## O vacancy with added SH near the interface of amorphous Al2O3 on amorphous InGaZnO4, 0.2 angstroms inside the InGaZnO4 (amorphous) from interface 1
HSE06 results
remark: one site in one model; a lower structure may be missing; the passivant doesn't stay bonded at the defect; not checked against measurements
passivation reaction energy (negative if exothermic) exchanging atoms with orthorhombic S8 and H2 molecules (Fermi level at mid-gap of amorphous InGaZnO4): -1.07 eV
reaction energy for passivating the defect with H2S and liberating 1/2 H2, Fermi level at the middle of the amorphous InGaZnO4 band gap (exothermic negative): -0.64 eV

## Si dangling bond (backed by three C) with added SH near the interface of SiO2 on the polar faces of 4H-SiC, distance from interface 1 0.8 Å, within 4H-SiC, (0001) Si-face in contact with SiO2
HSE06 results
remark: one site in one model; the site was built around H, so may be tight; a lower structure may be missing; the passivant also bonds to other atoms; not checked against measurements
passivation reaction energy (negative if exothermic) exchanging atoms with orthorhombic S8 and H2 molecules (Fermi level at mid-gap of 4H-SiC): -0.21 eV
passivation reaction energy (negative if exothermic) from H2S, releasing 1/2 H2 (Fermi level at mid-gap of 4H-SiC): 0.22 eV

## Si dangling bond (backed by two Ge and one Si) with added SH near the interface of HfO2/SiO2 on Si0.75Ge0.25(001) strained to Si, 0.6 Å into the Si0.75Ge0.25 from interface 4, lower (001) face of Si0.75Ge0.25 against SiO2
HISS results
remark: one site in one model; the site was built around H, so may be tight; a lower structure may be missing; not checked against measurements
passivation reaction energy (negative if exothermic) exchanging atoms with orthorhombic S8 and H2 molecules (Fermi level at mid-gap of Si0.75Ge0.25): -0.97 eV
passivation reaction energy (negative if exothermic) from H2S, releasing 1/2 H2 (Fermi level at mid-gap of Si0.75Ge0.25): -0.47 eV

## Si dangling bond (backed by three O) with added SH near the interface of SiO2 on Si(001), 3.1 angstroms inside the SiO2 (amorphous) from interface 1
r2SCAN results
remark: one site in one model; the site was built around H, so may be tight; a lower structure may be missing; not checked against measurements
passivation reaction energy (negative if exothermic) exchanging atoms with orthorhombic S8 and H2 molecules (Fermi level at mid-gap of Si): -2.75 eV
ΔE_rxn for passivation (H2S in, 1/2 H2 out, E_F at Si midgap, neg. = exothermic): -2.47 eV

## Si4O5N2/Si(001), Si dangling bond (backed by three Si, a model of the Pb1 centre) with added SH near the interface, 1.1 Å from interface 2 on the Si side
r2SCAN results
remark: one site in one model; the site was built around H, so may be tight; a lower structure may be missing; not checked against measurements
passivation reaction energy (negative if exothermic) exchanging atoms with orthorhombic S8 and H2 molecules (Fermi level at mid-gap of Si): -0.09 eV
ΔE_rxn for passivation (H2S in, 1/2 H2 out, E_F at Si midgap, neg. = exothermic): 0.19 eV